- (001)-oriented CsCuS4 surface [P212121]: r2SCAN ionization energy 3.90 eV